compound, space group, observed, method, result
K3Pm2TbS6, C2/m, -, r²SCAN+rVV10 shifted to the HSE06 gap, refractive index at 589 nm (perpendicular to the ab plane) 2.18; refractive index at 589 nm (along a) 2.32; refractive index at 589 nm (along b) 2.32
monoclinic K₂Al₂Sb₃, P2₁/c, -, r²SCAN+rVV10 shifted to the HSE06 gap, refractive index at 589 nm (along c) 3.12; refractive index at 589 nm (along a) 3.50; refractive index at 589 nm (along b) 3.71
triclinic C₁₂H₁₈Cl₃NO₂Si₂Ti, P1̄, -, r²SCAN+rVV10 shifted to the HSE06 gap, refractive index at 589 nm (at 51° from c) 1.76; refractive index at 589 nm (at 40° from a) 1.80; refractive index at 589 nm (at 30° from b) 1.84
LaAtBr2, P21/m, -, r²SCAN shifted to the HSE06 gap + spin-orbit coupling, refractive index at 589 nm (along a) 2.24; refractive index at 589 nm (along b) 2.38; refractive index at 589 nm (perpendicular to the ab plane) 2.40
monoclinic C₆H₁₄N₄O₆, P2₁/c, -, r²SCAN+rVV10 shifted to the HSE06 gap, refractive index at 589 nm (at 48° from a) 1.46; refractive index at 589 nm (at 32° from c) 1.68; refractive index at 589 nm (along b) 1.69
TaN, I41md, "TaN (phase not stated): refractive index = 3.538 (film, at 488 nm), refractive index = 3.343 (film, at 632.8 nm)", r²SCAN shifted to the HSE06 gap, refractive index at 589 nm (across c) 5.34; refractive index at 589 nm (along c) 4.97
monoclinic Tl₃UNp₂S₆, C2/m, -, r²SCAN+rVV10 shifted to the HSE06 gap, refractive index at 589 nm (at 3° from b) 2.33; refractive index at 589 nm (at 33° from a) 2.82; refractive index at 589 nm (at 15° from c) 3.07
C12H14B2F8N2, P21/c, -, r²SCAN+rVV10 shifted to the HSE06 gap, refractive index at 589 nm (at 49° from c) 1.71; refractive index at 589 nm (along b) 1.72; refractive index at 589 nm (at 36° from a) 1.78
rhombohedral LiBiSeS, R3m, -, r²SCAN shifted to the HSE06 gap, refractive index at 589 nm (across c) 3.83; refractive index at 589 nm (along c) 3.59
trigonal RbScSnBr₆, P312, -, r²SCAN+rVV10 shifted to the HSE06 gap, refractive index at 589 nm (across c) 2.07; refractive index at 589 nm (along c) 1.93
orthorhombic Sr₂ZrSe₄, Pbam, -, r²SCAN+rVV10 shifted to the HSE06 gap, refractive index at 589 nm (along a) 2.80; refractive index at 589 nm (along b) 2.85; refractive index at 589 nm (along c) 3.34
orthorhombic Sr₂BeZrS₅, Cmc2₁, -, r²SCAN shifted to the HSE06 gap, refractive index at 589 nm (along a) 2.71; refractive index at 589 nm (along b) 2.67; refractive index at 589 nm (along c) 2.51
monoclinic SrAgBiTe₃, P2₁/m, -, r²SCAN shifted to the HSE06 gap + spin-orbit coupling, refractive index at 589 nm (along b) 3.96; refractive index at 589 nm (at 28° from a) 4.08; refractive index at 589 nm (at 15° from c) 4.75
tetragonal Cs₂PdI₂Br₄, I4/mmm, -, r²SCAN+rVV10 shifted to the HSE06 gap, refractive index at 589 nm (across c) 2.51; refractive index at 589 nm (along c) 1.89
2H-CuAlO₂, P6₃/mmc, -, r²SCAN shifted to the HSE06 gap, refractive index at 589 nm (across c) 2.36; refractive index at 589 nm (along c) 1.99
rhombohedral HgSnI₂, R3m, -, r²SCAN+rVV10 shifted to the HSE06 gap, refractive index at 589 nm (across c) 3.00; refractive index at 589 nm (along c) 3.14
tetragonal AgIn₂PSe₂, I4̄m2, -, r²SCAN+rVV10 shifted to the HSE06 gap, refractive index at 589 nm (across c) 2.96; refractive index at 589 nm (along c) 3.13
hexagonal Na₆MgO₄, P6₃mc, -, r²SCAN shifted to the HSE06 gap, refractive index at 589 nm (across c) 1.66; refractive index at 589 nm (along c) 1.65
monoclinic CuInZrSe₃, P2₁/m, -, r²SCAN shifted to the HSE06 gap, refractive index at 589 nm (at 6° from a) 3.85; refractive index at 589 nm (along b) 4.15; refractive index at 589 nm (nearly perpendicular to the ab plane) 5.35
phenacite-type LiZnAsO₄, -, -, r²SCAN shifted to the HSE06 gap, refractive index at 589 nm (across c) 1.68; refractive index at 589 nm (along c) 1.70
Sr3GeO5, I4/mcm, -, r²SCAN shifted to the HSE06 gap, refractive index at 589 nm (across c) 1.84; refractive index at 589 nm (along c) 1.85
tetragonal Li₂CeNdO₂Te₂, P4mm, -, r²SCAN shifted to the HSE06 gap, refractive index at 589 nm (across c) 2.33; refractive index at 589 nm (along c) 2.25
monoclinic NaAlCr₂O₈, C2/m, -, r²SCAN shifted to the HSE06 gap, refractive index at 589 nm (at 20° from a) 2.11; refractive index at 589 nm (along b) 2.16; refractive index at 589 nm (at 19° from c) 2.18
orthorhombic BaSrCdAsP, Cmc2₁, -, r²SCAN+rVV10 shifted to the HSE06 gap, refractive index at 589 nm (along a) 3.56; refractive index at 589 nm (along b) 3.73; refractive index at 589 nm (along c) 3.46